Calculated properties

r²SCAN run on S at the Σ11 (113)[1-10] symmetric tilt grain boundary in fcc Ag, substituting for Ag 2.5 Å from the boundary plane, one solute atom per 0.70 nm² (remark: this method missed its lab check) finished: solute binding energy relative to a substitutional site in bulk Ag, negative if bound = 0.06 eV